First-principles data

Compound; Symmetry; Case; Functional; Remark; Result
YCo2Ga2; #139; point defect Lu_Y, 1 in 5; r²SCAN+rVV10; -; substitution energy 0.21 eV
LiH3NI; #4; point defect v_H^0 (site 3 of 3), 24-atom cell; LDA; -; total spin moment per cell 1 μ_B
RuRhGa2; #123; point defect Rh_Ga^0, 32-atom cell; r²SCAN; -; electronic density of states near the Fermi level (within about 0.4 eV) 0.436 states/eV per atom
InAg8Te6; #1; close pair; HSE06; -; electronic density of states near the Fermi level (within about 0.4 eV) 0.221 states/eV per atom
Pt6Al5In3Si; #146; -; MACE-MPA-0 (machine-learned potential); -; volume per atom 17.4 Å3/atom
Fe5Ni; #2; -; r²SCAN; -; "a-axis length 2.869 Å; cell parameter along the b axis 4.745 Å; cell parameter along the c axis 5.671 Å; ρ 8.030 g/cm^3; average nearest-neighbor distance ⟨dNN⟩ 2.469 Å; average bond length from Ni to its 8 closest atoms 2.472 Å"
(010)-oriented BaPtAuBiSb surface; #11; 9.6 Å film; r²SCAN+D3(BJ)+SOC; doubtful: it includes the strain energy of another functional's geometry; surface formation energy 0.81 J/m2
ZnO2; Pa-3; (001) surface, 9.8 Å film; HSE12; doubtful: it includes the strain energy of another functional's geometry; surface formation energy 0.67 J/m2